Sn2TiPtS4Te4 (Cm) was studied in r²SCAN, where its calculated density equals 5.782 g/cm3, its avg. NN distance r_NN equals 2.546 Å, its lattice constant a equals 13.22 Å, its b-axis length equals 7.990 Å, its unit cell dimension c equals 7.274 Å and its conventional unit-cell parameter β equals 123.2 deg.
Ni6AuAg3Sn2 (P3m1) was studied in r²SCAN, where its calculated density equals 9.696 g/cm3, its avg. NN distance r_NN equals 2.547 Å, its lattice constant a equals 4.971 Å, its unit cell dimension c equals 8.883 Å and its average distance between Sn and its 9 nearest neighbours equals 2.739 Å.
Within r²SCAN, orthorhombic HfTi2Cu3Ga3 (Amm2) is found to have a calculated density of 8.356 g/cm3, an avg. NN distance r_NN of 2.499 Å, a lattice constant a of 3.829 Å, a b-axis length of 11.05 Å, a unit cell dimension c of 6.333 Å and an average distance between Hf and its 15 nearest neighbours of 2.972 Å.
Within GGA-PBEsol, orthorhombic SrCaMg2Zn2Ge4 (C222) is found to have a calculated density of 4.776 g/cm3, an avg. NN distance r_NN of 2.724 Å, a lattice constant a of 6.082 Å, a b-axis length of 11.19 Å, a unit cell dimension c of 6.106 Å and an average distance between Sr and its 16 nearest neighbours of 3.416 Å.
triclinic BiSb3P4S4 (P1) was studied in HSE06+D3, where its calculated density equals 4.231 g/cm3, its avg. NN distance r_NN equals 2.248 Å, its lattice constant a equals 6.075 Å, its b-axis length equals 7.547 Å, its unit cell dimension c equals 8.047 Å and its average distance between Sb and its 2 nearest neighbours equals 2.514 Å.
Within r²SCAN, cubic K4I3Cl (Pm-3m) is found to have a calculated density of 2.840 g/cm3, an avg. NN distance r_NN of 3.472 Å, a lattice constant a of 6.943 Å, an average distance between Cl and its 6 nearest neighbours of 3.472 Å and an average distance between I and its 6 nearest neighbours of 3.472 Å.
hexagonal Zr3NiLiCuAl3 (P-62c) was studied in r²SCAN, where its calculated density equals 5.392 g/cm3, its avg. NN distance r_NN equals 2.568 Å, its lattice constant a equals 6.537 Å, its unit cell dimension c equals 8.052 Å, its average distance between Cu and its 9 nearest neighbours equals 2.727 Å and its average distance between Li and its 9 nearest neighbours equals 2.742 Å.
orthorhombic Y3Pd3ZnCd2 (Amm2) was studied in r²SCAN, where its calculated density equals 7.718 g/cm3, its avg. NN distance r_NN equals 2.786 Å, its lattice constant a equals 3.867 Å, its b-axis length equals 12.95 Å, its unit cell dimension c equals 7.529 Å and its average distance between Zn and its 4 nearest neighbours equals 2.690 Å.
orthorhombic ZrTi4Pt (Cmmm) was studied in r²SCAN, where its calculated density equals 7.543 g/cm3, its avg. NN distance r_NN equals 2.773 Å, its lattice constant a equals 4.400 Å, its b-axis length equals 14.02 Å, its unit cell dimension c equals 3.410 Å and its average distance between Ti and its 14 nearest neighbours equals 3.015 Å.
hexagonal La3RhZn3SnGe (P-6) was studied in r²SCAN, where its calculated density equals 7.273 g/cm3, its avg. NN distance r_NN equals 2.780 Å, its lattice constant a equals 7.163 Å, its unit cell dimension c equals 4.662 Å, its average distance between Sn and its 9 nearest neighbours equals 3.141 Å and its average distance between Ge and its 9 nearest neighbours equals 3.078 Å.
monoclinic TaNb4Fe (C2/m) was studied in r²SCAN, where its calculated density equals 9.923 g/cm3, its avg. NN distance r_NN equals 2.761 Å, its lattice constant a equals 10.27 Å, its b-axis length equals 3.274 Å, its unit cell dimension c equals 6.401 Å and its conventional unit-cell parameter β equals 108.8 deg.
orthorhombic In2Al3As4Sb (Imm2) was studied in HSE06, where its calculated density equals 4.637 g/cm3, its avg. NN distance r_NN equals 2.507 Å, its lattice constant a equals 4.200 Å, its b-axis length equals 20.99 Å, its unit cell dimension c equals 5.947 Å and its average distance between Al and its 4 nearest neighbours equals 2.536 Å.
Within r²SCAN, orthorhombic Cs2RbTaS2Se2 (Fmm2) is found to have a calculated density of 4.104 g/cm3, an avg. NN distance r_NN of 2.753 Å, a lattice constant a of 10.85 Å, a b-axis length of 13.34 Å, a unit cell dimension c of 8.441 Å and an average distance between Rb and its 6 nearest neighbours of 3.593 Å.
cubic Ti4Ni7AgAl4 (P-43m) was studied in r²SCAN, where its calculated density equals 6.540 g/cm3, its avg. NN distance r_NN equals 2.526 Å, its lattice constant a equals 5.922 Å, its average distance between Ag and its 8 nearest neighbours equals 2.631 Å and its average distance between Ni and its 8 nearest neighbours equals 2.556 Å.
tetragonal V6CrMo3Al2 (I4mm) was studied in r²SCAN, where its calculated density equals 6.916 g/cm3, its avg. NN distance r_NN equals 2.589 Å, its lattice constant a equals 4.358 Å, its unit cell dimension c equals 17.68 Å, its average distance between Cr and its 8 nearest neighbours equals 2.597 Å and its average distance between Mo and its 8 nearest neighbours equals 2.614 Å.
orthorhombic Nb6ZrV2Cr3 (Cmmm) was studied in GGA-PBEsol, where its calculated density equals 8.109 g/cm3, its avg. NN distance r_NN equals 2.658 Å, its lattice constant a equals 4.363 Å, its b-axis length equals 13.31 Å, its unit cell dimension c equals 6.393 Å and its average distance between V and its 8 nearest neighbours equals 2.762 Å.